{"formula": "HfSnO4", "sg": "I41md", "case": "(110) surface, 7.2 Å film", "xc": "DFT-PBEsol", "surface energy [J m-2]": 1.38}
{"formula": "anatase-type tin(IV) oxide(001) surface", "case": "5.2 Å slab", "xc": "SevenNet-0 (machine-learned potential)", "surface energy [J m-2]": 1.31}
{"formula": "tetragonal ordered GaP0.5As0.5(100) surface", "sg": "No. 115", "case": "17.7 Å slab", "xc": "DFT (LDA)", "remark": "doubtful: it includes the strain energy of another functional's geometry", "surface energy [J m-2]": 0.88}
{"formula": "orthorhombic HfNiSi2(100) surface", "sg": "No. 31", "case": "3.8 Å slab", "xc": "MACE-MPA-0 (machine-learned potential)", "surface energy [J m-2]": 1.51}
{"formula": "hexagonal Re2N(10-10) surface", "sg": "No. 194", "case": "9.8 Å slab", "xc": "DFT-PBE", "remark": "doubtful: it includes the strain energy of another functional's geometry", "surface energy [J m-2]": 2.80}
{"formula": "tetragonal CuBiOTe(100) surface", "sg": "No. 129", "case": "8.0 Å slab", "xc": "MACE-MPA-0 (machine-learned potential)", "surface energy [J m-2]": 0.26}
{"formula": "Na5ClBr4", "sg": "I4/mmm", "case": "(100) surface, 6.3 Å film", "xc": "DFT-PBE", "surface energy [J m-2]": 0.28}
{"formula": "Na3As-type trirubidium arsenide(0001) surface", "case": "21.8 Å slab", "xc": "DFT (r2SCAN)", "surface energy [J m-2]": 0.20}